Simulation summary

Crystal; Space group; System; Functional; Remark; Result
IGZO (InGaZnO4); P2/m, monoclinic; O-site N, ordered cation arrangement, at the O site with 2 Ga and 2 Zn nearest neighbours, mean distance 2.03 Å, net magnetization 2 μB in charge state +1 and 1 μB in charge state 0, metastable structure in charge state +1; HISS; one charge is never the lowest (negative U); "configuration-coordinate difference ΔQ between the q = +1 and q = 0 equilibrium geometries 3.14 amu^½ Å; largest atom displacement on changing charge state, +1/0 0.21 angstrom"
monoclinic HfO2; P21/c; Zr on Hf's site next to a vacancy of O, on the O site with 3 Hf neighbours at a mean 2.08 Å, net spin 1 μB at charge +1 and 0 μB at charge 0, in a metastable form at charge 0; r²SCAN; -; "configuration-coordinate difference ΔQ between the q = +1 and q = 0 equilibrium geometries 3.02 amu^½ Å; largest atom displacement on changing charge state, +1/0 0.16 angstrom"
beta-Ga2O3; C2/m; Li on Ga's site, on the Ga site with 6 O neighbours at a mean 2.00 Å, net spin 1 μB at charge -1 and 0 μB at charge -2, in a metastable form at charge -1; HSE06; -; "configuration-coordinate difference ΔQ between the q = -1 and q = -2 equilibrium geometries 2.12 amu^½ Å; largest atom displacement on changing charge state, -1/-2 0.22 angstrom"
interstitial C near the interface of SiO2 with the ±c faces of 4H-SiC; -; 0.9 Å into the amorphous SiO2 from interface 1, the Si face, (0001), of 4H-SiC against SiO2, bonded to 1 C + 1 O + 1 Si at charge +2, bonded to 1 C + 2 Si at charge -2; HSE06; "one site in one model; the defect moves or rebonds away from this site; this method missed its lab check; includes rebonding"; configuration-coordinate difference ΔQ between the +2 and +1 charge states 8.1 amu^½ Å
near-interface N vacancy in Si3N4/Si(111); -; at a depth of 5.1 Å in amorphous Si3N4 from interface 2, 3-fold coordinated by Si; HSE06; "one site in one model; one charge is only metastable; not converged with the cell's size; this method missed its lab check; includes rebonding"; configuration-coordinate difference ΔQ between the +1 and 0 charge states 6.4 amu^½ Å
silicon (Si); -; substitutional S adjacent to substitutional Sn, total magnetic moment 1 μB for q = +1 and 0 μB for q = 0; HISS; -; "configuration-coordinate difference ΔQ between the q = +1 and q = 0 equilibrium geometries 0.35 amu^½ Å; largest atom displacement on changing charge state, +1/0 0.02 angstrom"
oxygen vacancy near the a-Al2O3/a-SiO2 interface; -; at a depth of 5.2 Å in amorphous Al2O3 from interface 1, 4-fold coordinated by Al; HSE06; "one site in one model; the glass itself may hold the carrier; not converged with the cell's size; this method missed its lab check; includes rebonding"; configuration-coordinate difference ΔQ between the 0 and -2 charge states 12.7 amu^½ Å
beta-silicon nitride; P63/m, hexagonal; N-on-Si antisite, total magnetic moment 1 μB for q = -2 and 0 μB for q = -3; r²SCAN; -; "configuration-coordinate difference ΔQ between the q = -2 and q = -3 equilibrium geometries 2.74 amu^½ Å; largest atom displacement on changing charge state, -2/-3 0.50 angstrom"
alpha-alumina; -; Al-site Ru, total magnetic moment 2 μB for q = +1 and 1 μB for q = 0; DD-r2SCAN; -; "configuration-coordinate difference ΔQ between the q = +1 and q = 0 equilibrium geometries 0.95 amu^½ Å; largest atom displacement on changing charge state, +1/0 0.10 angstrom"
interstitial hydrogen close to the interface between pseudomorphic Al0.25Ga0.75N and GaN(0001); -; 5.2 Å into the Al0.25Ga0.75N from interface 2, the N face, (000-1), of GaN against Al0.25Ga0.75N, bonded to 1 Ga + 1 N at charge +1, bonded to 3 Ga at charge -1; HSE06; "one site in one model; this method missed its lab check; includes rebonding"; configuration-coordinate difference ΔQ between the +1 and -1 charge states 7.7 amu^½ Å
4H-silicon carbide; -; Si-site W, at the k site of Si, total magnetic moment 1 μ_B for q = +1 and 2 μ_B for q = 0; HISS; -; "configuration-coordinate difference ΔQ between the q = +1 and q = 0 equilibrium geometries 0.79 amu^½ Å; largest atom displacement on changing charge state, +1/0 0.06 angstrom"
low quartz (silica); -; Si-site P, overall spin moment 1 μB when the defect charge is 0, 0 μB when it is -1, metastable arrangement when it is 0; r²SCAN; one charge is never the lowest (negative U); "configuration-coordinate difference ΔQ between the q = 0 and q = -1 equilibrium geometries 7.94 amu^½ Å; largest atom displacement on changing charge state, 0/-1 1.24 angstrom"